Computed values

## pristine Ru(0001) compared to a-SiO2 with a surface OH density of 4.1 per nm², initial uptake of tricarbonyl(trimethylenemethane)ruthenium after the inhibitor thiophene (100 Pa; a layer with a one-molecule gap in each cell wherever it stays), precursor at 10 Pa
transition-state theory on rev-vdW-DF2//r2SCAN+rVV10 (no better than guessing on published processes) results
remark: this method missed its lab check on sticking probabilities; first steps on ideal surfaces, not a film's selectivity; one patch of a glass that a learned potential made; the limits are for a further step that takes 1 s or no time; the reference surface relaxed to a lower form; the slab has a lower form; this approach missed its lab check on selectivity; uptake on Ru(0001) is rough
lower bound on the base-10 logarithm of the uptake rate on Ru(0001) relative to SiO2 at 250 °C: 5.7
lower bound on the base-10 logarithm of the uptake rate on Ru(0001) relative to SiO2 at 350 °C: 4.9
orders of magnitude by which uptake on Ru(0001) is faster than on SiO2 at 250 °C, upper limit: 8.1
orders of magnitude by which uptake on Ru(0001) is faster than on SiO2 at 350 °C, upper limit: 9.0